Calculated properties

[PET-OMAD-S (machine-learned potential)] TiTe2 (Fd-3m): Voigt–Reuss–Hill shear modulus = 18.73 GPa, Hill Young's modulus EH = 49.03 GPa, C11 = 65.01 GPa, C12 = 31.62 GPa, C44 = 20.23 GPa, ν_VRH = 0.309
[PBEsol] Li5NaBr2I4 (Cmmm): Voigt–Reuss–Hill shear modulus = 13.96 GPa, Hill Young's modulus EH = 34.63 GPa, maximum zone-centre phonon frequency ω_max of the modelled cell = 271.6 cm⁻¹, ν_VRH = 0.240, vL (polycrystal) = 3.189 km/s, aggregate shear-wave velocity VS = 1.865 km/s
[PET-OMAD-S (machine-learned potential)] Al3AgTi2 (P3m1): Voigt–Reuss–Hill shear modulus = 15.55 GPa, Hill Young's modulus EH = 44.36 GPa, C11 = 120.8 GPa, C12 = 98.76 GPa, C13 = 63.10 GPa, C33 = 215.8 GPa
[Stillinger-Weber (force field)] CdZn2SeTe2 (I-4m2): Voigt–Reuss–Hill shear modulus = 23.84 GPa, Hill Young's modulus EH = 62.62 GPa, C11 = 81.69 GPa, C12 = 36.18 GPa, C13 = 45.97 GPa, C33 = 84.58 GPa